DFT results

With DFT-r2SCAN, we obtain for Cs3RbCu2P2 (Pm) an atomic volume of 32 Å³ per atom.